bare monoclinic HfO2(-111), etch step *HfF + HF(g) → *HfF-F + H (on 1 O), where F is shared with Hf (HF splitting its H-F bond; once the site has reacted with 1 HF), 1.31 nm² cell by r2SCAN+rVV10 (remark: the saddle covers only a later part of the step) → Bader charge of the reacting Hf at the TS 2.77 e, Bader charge of the reacting O at the TS -1.32 e, Bader charge of the reacting F at the TS -0.78 e, Bader charge of the reacting H at the TS 0.63 e